We ran ωB97M-V//ωB97X-D3(BJ) on the reaction WO(NH2)(g) + e⁻ → WO(g) + NH2⁺(g) + 2e⁻ (remark: not checked against measurements; a ground state's spin is unsure) and found that its thermochemical threshold at 0 K is 14.95 eV. We ran B2GP-PLYP-D3(BJ)//ωB97X-D3(BJ) on the gas-phase dissociative ionization e⁻ + GaMe(NHMe) → Ga(NHMe) + CH3⁺ + 2 e⁻ (remark: not checked against measurements) and found that its thermochemical threshold at 0 K is 10.88 eV.